Computed values

DFT-r2SCAN run on Tb2Ni2Al (space group Cmmm), elements: metals finished: energy of the cheapest swap of two unlike atoms = 1.37 eV
DFT-r2SCAN run on orthorhombic MnFeP (space group Pnma) finished: energy of the cheapest swap of two unlike atoms = 0.69 eV
DFT-HSE06 run on CuBe2GaS4 (space group I-4), elements: metals finished: energy of the cheapest swap of two unlike atoms = 0.43 eV
r2SCAN+rVV10 run on BaCaZn (space group Cmcm) finished: energy of the cheapest swap of two unlike atoms = 0.33 eV
DFT-r2SCAN run on FeCoP (space group Pnma) finished: energy of the cheapest swap of two unlike atoms = 0.38 eV
DFT-r2SCAN run on cubic Laves phase GdNi2 finished: energy of the cheapest swap of two unlike atoms = 2.52 eV
DFT-r2SCAN run on NiRu (space group P4/mmm) finished: energy of the cheapest swap of two unlike atoms = -0.16 eV
r2SCAN+rVV10 run on InAsS (space group P21/m) finished: energy of the cheapest swap of two unlike atoms = 1.86 eV
DFT-r2SCAN run on Fe2Ir (space group Cmcm) finished: energy of the cheapest swap of two unlike atoms = 0.19 eV
r2SCAN+rVV10 run on Cd2Sn2SbP3 (space group C2) finished: energy of the cheapest swap of two unlike atoms = 0.80 eV
r2SCAN+rVV10 run on NaLiS (space group P4/nmm), elements: metals finished: energy of the cheapest swap of two unlike atoms = 1.01 eV
DFT-r2SCAN run on Y3Ni5Al19 (space group Cmcm) finished: energy of the cheapest swap of two unlike atoms = 1.60 eV
DFT-r2SCAN run on AgCd2AlS4 (space group I-42m) finished: energy of the cheapest swap of two unlike atoms = 0.37 eV
DFT-PBEsol run on CaAg6Si2 (space group P4/mmm), elements: metals finished: energy of the cheapest swap of two unlike atoms = 0.85 eV
r2SCAN+rVV10 run on InAsTe3 (space group P21/m) finished: energy of the cheapest swap of two unlike atoms = -0.04 eV
DFT-r2SCAN run on KGdS2 (space group R-3m) finished: energy of the cheapest swap of two unlike atoms = 2.34 eV
DFT-r2SCAN run on SmMn6Sn6 (space group P6/mmm) finished: energy of the cheapest swap of two unlike atoms = 1.38 eV
DFT-r2SCAN run on Fe2Co13 (space group P-1) finished: energy of the cheapest swap of two unlike atoms = -0.07 eV
DFT-r2SCAN run on Th6MnHg2 (space group P-62m) finished: energy of the cheapest swap of two unlike atoms = 0.55 eV
DFT-r2SCAN run on Sc3CoGe2 (space group Pnma) finished: energy of the cheapest swap of two unlike atoms = 1.59 eV
DFT-r2SCAN run on Sr3Ga2P4 (space group C2/c) finished: energy of the cheapest swap of two unlike atoms = 3.36 eV
DFT-r2SCAN run on MnFe4Ga (space group P3m1), elements: metals finished: energy of the cheapest swap of two unlike atoms = -0.74 eV
r2SCAN+rVV10 run on BeSnSb2 (space group I-42d) finished: energy of the cheapest swap of two unlike atoms = 0.77 eV
DFT-r2SCAN run on Sm2Pd2In (space group P4/mbm) finished: energy of the cheapest swap of two unlike atoms = 1.49 eV
r2SCAN+rVV10 run on Sc2GeSe (space group R-3m) (remark: another defect is cheaper) finished: energy of the cheapest swap of two unlike atoms = 7.02 eV
DFT-r2SCAN run on La2Al3 (space group Cmce) finished: energy of the cheapest swap of two unlike atoms = 2.65 eV
DFT-r2SCAN run on Ag2Ga2Se3S (space group C2) finished: energy of the cheapest swap of two unlike atoms = 1.47 eV
r2SCAN+rVV10 run on CaInSb (space group Cmcm) finished: energy of the cheapest swap of two unlike atoms = 1.89 eV
DFT-r2SCAN run on HfMnFe4 (space group F-43m) finished: energy of the cheapest swap of two unlike atoms = 0.01 eV
DFT-r2SCAN run on zinc-blende BeTe (remark: another defect is cheaper) finished: energy of the cheapest swap of two unlike atoms = 9.85 eV
r2SCAN+rVV10 run on Ag3Hg2In3Te8 (space group P-4) finished: energy of the cheapest swap of two unlike atoms = 0.14 eV
r2SCAN+rVV10 run on Ag2BeSnTe4 (space group I-42m) finished: energy of the cheapest swap of two unlike atoms = 0.13 eV